Simulation summary

formula & case & functional & remark & result \\
\hline
bare TiN(100) & reaction SiPh(OMe)3 → SiPh(OMe)2* + OMe* (SiPh(OMe)3 = trimethoxy(phenyl)silane), 1.16 nm² cell & r2SCAN+rVV10 & crowded by its periodic images & transition-state Bader charge of the reacting Ti atom 1.91 e; transition-state Bader charge of the reacting Si atom 3.16 e; transition-state Bader charge of the reacting O atom -1.21 e \\
bare (110) surface of rutile TiO$_2$ & etch step Cl2(g) → Cl (on 1 O) + Cl (on 1 Ti) (Cl2 breaking its Cl-Cl bond), 1.15 nm² slab cell & r2SCAN+rVV10 & sensitive to the slab's thickness & transition-state Bader charge of the reacting Ti atom 2.32 e; transition-state Bader charge of the reacting O atom -0.97 e \\